DFT results

S3 Tm2 in P21/m, (30-1) slab by DFT-r2SCAN (remark: 4f levels left out) -> IP 6.25 eV
NaAgTe in Pnma, (101) surface by r2SCAN+rVV10 -> IP 3.79 eV
Ga1 Na1 O2 in R-3m, (10-14) slab by r2SCAN+rVV10 -> IP 5.46 eV
Ga1 La2 O6 Sc1 in P21/c, (112) slab by DFT-r2SCAN -> IP 6.20 eV
clinopyroxene SrCoGe2O6, (010) slab by DFT-r2SCAN -> IP 5.21 eV
Be2 Cu1 Ga1 Te4 in I-42m, (102) slab by r2SCAN+rVV10 -> IP 5.12 eV
durangite (NaAl(AsO4)F), (100) slab by r2SCAN+rVV10 -> IP 7.70 eV
Lu2 O4 Pd1 in Cmce, (311) slab by DFT-r2SCAN -> IP 5.44 eV
pyrochlore Y2Mn2O7, (211) slab by r2SCAN+rVV10 -> IP 5.11 eV
Ca3 Cl3 N1 in P21/m, (001) slab by DFT-r2SCAN -> IP 5.37 eV
Bi2 O2 Te1 in I4/mmm, (112) slab by DFT-r2SCAN -> IP 4.70 eV
Li1 Nb5 O8 in P21/c, (011) slab by DFT-r2SCAN -> IP 3.88 eV
chalcostibite CuSbS2 in Pnma, (001) slab by DFT-r2SCAN -> IP 4.39 eV [experimental value: CuSbS2 (Pnma): ionisation energy = 4.98 eV (XPS)]
Al2 Mg1 S4 in Imma, (001) slab by DFT-r2SCAN -> IP 7.09 eV
CaHfO3 in R3c, (11-20) surface by DFT-r2SCAN -> IP 6.18 eV
In1 S3 Sm1 in Pmc21, (010) slab by r2SCAN+rVV10 (remark: 4f levels left out) -> IP 6.73 eV
Ag2 Se2 Sn1 Te1 in Cmc21, (100) slab by r2SCAN+rVV10 -> IP 5.41 eV
Al2 Bi1 Sb1 in I-42d, (110) slab by r2SCAN+rVV10 -> IP 4.79 eV
Bi3InSn2Se8 in C2/m, (20-1) surface by r2SCAN+rVV10 -> IP 4.72 eV
ordered Mg0.8Zn0.2Se in P21, (100) slab by DFT-r2SCAN -> IP 6.54 eV
Au1 Na3 Se2 in R-3c, (11-20) slab by r2SCAN+rVV10 -> IP 3.91 eV
In2 O7 Ti2 in C2/m, (111) slab by DFT-r2SCAN -> IP 7.09 eV
patronite VS4 in C2/c, (11-1) surface by r2SCAN+rVV10 -> IP 5.30 eV
Na1 Si1 in C2/c, (100) slab by r2SCAN+rVV10 -> IP 3.28 eV